DFT results

When Bi2LiKO6 [R3] is calculated with GGA-PBEsol, the lattice parameter along the a axis is 5.735 Å and the c-axis length is 14.42 Å.
When the (010) surface of Sc3InN4 [C2/m] (4.9 Å film) is calculated with PET-OMat-S+D3(BJ) (machine-learned potential), the surface energy γ is 2.97 J m⁻².
When a (110) film of Au2Al (about 9 Å thick) is calculated with GGA-PBE (remark: doubtful), the density of states within about 0.2 eV of the Fermi energy is 0.255 states/eV per atom.
When the (11-20) surface of GaAl2P3 [P3m1] (7.7 Å film) is calculated with PBE0@PBE, the CBM depth below vacuum is 3.79 eV.